Q: What does PBEsol give for the (110) face of tetragonal Ni$_2$Cu$_3$ [I4/mmm] (slab thickness = 3.5 Å)?
A: The surface energy is 2.15 J m⁻².